Computed values

When H2 adsorbed on OH-terminated amorphous Al₂O₃ (7.2 groups/nm²) bearing Ru(dmbd)(CO)₂* formed from Ru(dmbd)(CO)₃ by CO elimination (1.11 nm² cell) is calculated with transition-state theory on optB88-vdW//r²SCAN+rVV10 (remark: not checked against measurements; one patch of a glass that a learned potential made; the slab has a lower form), the Arrhenius activation energy of molecular desorption (250 °C) is 0.05 eV, the log10 of the rate constant of molecular desorption in s⁻¹ (150 °C) is 11.9, the log10 of the rate constant of molecular desorption in s⁻¹ (250 °C) is 12.1, the log10 of the rate constant of molecular desorption in s⁻¹ (350 °C) is 12.1 and the log10 of the rate constant of molecular desorption in s⁻¹ (450 °C) is 12.2.
We ran transition-state theory on r²SCAN+rVV10 on MoO2Cl2 adsorbed on a full inhibitor layer of pyridine (bound by pyridine → C5H4N* + ½ H2; 4.7 per nm²) on pristine W(110) (1.48 nm² cell) (remark: not checked against measurements; it binds more strongly between the inhibitors; the adsorbed precursor is ionized, so this holds only at about one per cell; with estimated vibrations) and found that its Arrhenius activation energy of molecular desorption (400 °C) is 0.87 eV, its log10 of the prefactor of molecular desorption in s⁻¹ (400 °C) is 16.4, its log10 of the rate constant of molecular desorption in s⁻¹ (250 °C) is 8.0, its log10 of the rate constant of molecular desorption in s⁻¹ (400 °C) is 9.9 and its log10 of the rate constant of molecular desorption in s⁻¹ (550 °C) is 11.1.
We ran transition-state theory on ωB97M-V//r²SCAN+rVV10 on (1,3-cyclohexadiene)(p-cymene)ruthenium adsorbed on amorphous SiO₂ with 4.1 OH/nm² (1.45 nm² cell) (remark: not checked against measurements; one patch of a glass that a learned potential made; the slab has a lower form) and found that its Arrhenius activation energy of molecular desorption (250 °C) is 1.27 eV, its log10 of the rate constant of molecular desorption in s⁻¹ (150 °C) is 3.8, its log10 of the rate constant of molecular desorption in s⁻¹ (250 °C) is 6.8, its log10 of the rate constant of molecular desorption in s⁻¹ (350 °C) is 8.7 and its log10 of the rate constant of molecular desorption in s⁻¹ (450 °C) is 10.1.
When (cyclopentadienyl)tris(dimethylamido)hafnium adsorbed on a full inhibitor layer of 2,2,6,6-tetramethyl-3,5-heptanedione (enol) (bound by Hthd → C11H19O2* + ½ H2; 1.3 per nm²), less one molecule per cell, on pristine Cu(111) (1.48 nm² cell) is calculated with transition-state theory on rev-vdW-DF2//r²SCAN+rVV10 (remark: not checked against measurements; with estimated vibrations), the Arrhenius activation energy of molecular desorption (250 °C) is 1.09 eV, the log10 of the rate constant of molecular desorption in s⁻¹ (150 °C) is 6.1, the log10 of the rate constant of molecular desorption in s⁻¹ (250 °C) is 8.6 and the log10 of the rate constant of molecular desorption in s⁻¹ (350 °C) is 10.3.
We ran transition-state theory on rev-vdW-DF2//r²SCAN+rVV10 on trimethylaluminium adsorbed on a full inhibitor layer of aniline (bound by aniline → C6H6N* + ½ H2; 1.9 per nm²) on pristine Ru(0001) (1.57 nm² cell) (remark: not checked against measurements; with estimated vibrations) and found that its Arrhenius activation energy of molecular desorption (250 °C) is 1.34 eV, its log10 of the rate constant of molecular desorption in s⁻¹ (150 °C) is 2.5, its log10 of the rate constant of molecular desorption in s⁻¹ (250 °C) is 5.6 and its log10 of the rate constant of molecular desorption in s⁻¹ (350 °C) is 7.7.
When MoO2Cl2 adsorbed on a full inhibitor layer of butylphosphonic acid (bound by BuPO3H2 → PC4H10O3* + ½ H2; 5.9 per nm²), less one molecule per cell, on pristine Mo(110) (1.54 nm² cell) is calculated with transition-state theory on optB88-vdW//r²SCAN+rVV10 (remark: not checked against measurements; the adsorbed precursor has a lower state, perhaps behind a barrier; the adsorbed precursor is ionized, so this holds only at about one per cell; the reference layer relaxed to a lower form; with estimated vibrations), the Arrhenius activation energy of molecular desorption (400 °C) is 1.04 eV, the log10 of the rate constant of molecular desorption in s⁻¹ (250 °C) is 6.4, the log10 of the rate constant of molecular desorption in s⁻¹ (400 °C) is 8.6 and the log10 of the rate constant of molecular desorption in s⁻¹ (550 °C) is 10.0.
When MoCl5 adsorbed on a full inhibitor layer of 1,2-ethanedithiol (bound by ethanedithiol + NH2* → C2H5S2* + NH3; 3.4 per nm²) on amorphous Si3N4 with 4.3 NH2 and 4.3 NH per nm² (1.16 nm² cell) is calculated with transition-state theory on r²SCAN+rVV10 (remark: not checked against measurements; one patch of a glass that a learned potential made; the reference layer relaxed to a lower form; the slab has a lower form; with estimated vibrations), the Arrhenius activation energy of molecular desorption (400 °C) is 1.01 eV, the log10 of the prefactor of molecular desorption in s⁻¹ (400 °C) is 17.7, the log10 of the rate constant of molecular desorption in s⁻¹ (250 °C) is 8.0, the log10 of the rate constant of molecular desorption in s⁻¹ (400 °C) is 10.1 and the log10 of the rate constant of molecular desorption in s⁻¹ (550 °C) is 11.5.
We ran transition-state theory on rev-vdW-DF2//r²SCAN+rVV10 on HfCl4 adsorbed on a full inhibitor layer of butylphosphonic acid (bound by BuPO3H2 + OH* → PC4H10O3* + H2O; 4.5 per nm²) on hydroxylated (-111) surface of monoclinic ZrO₂, with 4.5 bridging OH groups per nm² (1.33 nm² cell) (remark: not checked against measurements; the reference layer relaxed to a lower form; with estimated vibrations) and found that its Arrhenius activation energy of molecular desorption (250 °C) is 0.96 eV, its log10 of the rate constant of molecular desorption in s⁻¹ (150 °C) is 5.9, its log10 of the rate constant of molecular desorption in s⁻¹ (250 °C) is 8.1 and its log10 of the rate constant of molecular desorption in s⁻¹ (350 °C) is 9.5.
We ran transition-state theory on r²SCAN+rVV10 on bis(cyclopentadienyl)dimethylhafnium adsorbed on a full inhibitor layer of bis(dimethylamino)dimethylsilane (bound by SiMe2(NMe2)2 + H* → SiC4H12N* + C2H7N; 1.7 per nm²), less one molecule per cell, on amorphous HfO2 with 6.7 OH per nm² (1.19 nm² cell) (remark: not checked against measurements; one patch of a glass that a learned potential made; with estimated vibrations) and found that its Arrhenius activation energy of molecular desorption (250 °C) is 1.06 eV, its log10 of the prefactor of molecular desorption in s⁻¹ (250 °C) is 17.8, its log10 of the rate constant of molecular desorption in s⁻¹ (150 °C) is 5.2, its log10 of the rate constant of molecular desorption in s⁻¹ (250 °C) is 7.6 and its log10 of the rate constant of molecular desorption in s⁻¹ (350 °C) is 9.2.
We ran transition-state theory on ωB97M-V//r²SCAN+rVV10 on tricarbonyl(trimethylenemethane)ruthenium adsorbed on a full inhibitor layer of trimethoxy(propyl)silane (bound by Si(nPr)(OMe)3 + H* → SiC5H13O2* + CH4O; 1.6 per nm²), less one molecule per cell, on amorphous Ta₂O₅ with 4.7 OH/nm² (1.27 nm² cell) (remark: not checked against measurements; one patch of a glass that a learned potential made; the slab has a lower form; with estimated vibrations) and found that its Arrhenius activation energy of molecular desorption (250 °C) is 0.65 eV, its log10 of the rate constant of molecular desorption in s⁻¹ (150 °C) is 9.8, its log10 of the rate constant of molecular desorption in s⁻¹ (250 °C) is 11.3 and its log10 of the rate constant of molecular desorption in s⁻¹ (350 °C) is 12.3.
We ran transition-state theory on optB88-vdW//r²SCAN+rVV10 on tetrakis(dimethylamido)hafnium adsorbed on a full inhibitor layer of aniline (bound by aniline + OH* → C6H6N* + H2O; 3.8 per nm²), less one molecule per cell, on Ru(0001) surface covered by disordered RuO₂ with 3.8 OH/nm² (Ru native-oxide model) (1.57 nm² cell) (remark: not checked against measurements; its electronic state is in doubt; one patch of a glass that a learned potential made; with estimated vibrations) and found that its Arrhenius activation energy of molecular desorption (250 °C) is 1.17 eV, its log10 of the rate constant of molecular desorption in s⁻¹ (150 °C) is 5.2, its log10 of the rate constant of molecular desorption in s⁻¹ (250 °C) is 7.9 and its log10 of the rate constant of molecular desorption in s⁻¹ (350 °C) is 9.6.
When MoCl5 adsorbed on a full inhibitor layer of ethanol (bound by EtOH + OH* → C2H5O* + H2O; 3.4 per nm²) on amorphous MoO3 with 4.1 OH per nm² (a model of molybdenum's native oxide) (1.46 nm² cell) is calculated with transition-state theory on rev-vdW-DF2//r²SCAN+rVV10 (remark: not checked against measurements; one patch of a glass that a learned potential made; with estimated vibrations), the Arrhenius activation energy of molecular desorption (400 °C) is 1.16 eV, the log10 of the rate constant of molecular desorption in s⁻¹ (250 °C) is 6.1, the log10 of the rate constant of molecular desorption in s⁻¹ (400 °C) is 8.7 and the log10 of the rate constant of molecular desorption in s⁻¹ (550 °C) is 10.2.